DFT results

B3PW91 gives SnSi5 [P3m1, No. 156] a calculated smallest direct gap of 1.511 eV.

DFT-LDA gives C2F6S [P2_1/m, No. 11] (at 1 GPa) a calculated smallest direct gap of 4.521 eV.

HSE06 hybrid DFT predicts that CdSiF6 [R-3, No. 148] (-2% biaxial strain in the (10-10) plane) has a calculated smallest direct gap of 7.698 eV, a strain energy Es of 2.021 meV per atom and an average in-plane stress (tensile positive) of -1.226 GPa.

HSE06 hybrid DFT predicts that Cd2YAsO6 [R3, No. 146] has a calculated smallest direct gap of 3.547 eV.

SCAN0 gives YSH [P6_3/mmc, No. 194] (-1% biaxial strain in the (11-20) plane) a calculated smallest direct gap of 3.842 eV, a strain energy Es of 2.588 meV per atom and an average in-plane stress (tensile positive) of -2.333 GPa.

PBE0 gives ScBiO3 [Cc] (-1.5% biaxial strain in the (001) plane) a calculated smallest direct gap of 4.878 eV, a strain energy Es of 3.274 meV per atom and an average in-plane stress (tensile positive) of -2.568 GPa.

r2SCAN+rVV10 gives Sn3S4Se2 [C2/m] a calculated smallest direct gap of 1.375 eV.

evGW0@r2SCAN predicts that LaSeO3F [P-1, No. 2] (-3% uniaxial strain along [001]) has a calculated smallest direct gap of 7.970 eV.

PBEsol+D3(BJ) predicts that B3 ZnO (+2.25% shear strain between [001] and [110]) has a calculated smallest direct gap of 0.593 eV. When unstrained ZnO (zinc blende, F-43m) is measured, the band gap is 3.27 eV.

DSH predicts that Li6PO5Cl [F-43m] has a calculated smallest direct gap of 9.606 eV.

M06-SX gives MgZnSn2As4 [Pc] (on the lattice of MgZnGe2As4) a calculated smallest direct gap of 1.623 eV.

HSE06 hybrid DFT gives BeCd2S2Se [I-4m2] a calculated smallest direct gap of 2.310 eV.

evGW@r2SCAN predicts that GeSn3O8 [Pmmm, No. 47] (on the lattice of HfSn3O8) has a calculated smallest direct gap of 2.226 eV.

HSE06 hybrid DFT predicts that γ-Ge3N4 [Fd-3m, No. 227] has a calculated smallest direct gap of 3.534 eV.

DFT (PBEsol) predicts that Al5PSb4 [I-4, No. 82] (-2.4% biaxial strain in the (001) plane) has a calculated smallest direct gap of 1.222 eV.

HSE06 hybrid DFT gives ZnMgSSe [R3m, No. 160] (+3% biaxial strain in the (10-10) plane) a calculated smallest direct gap of 2.414 eV.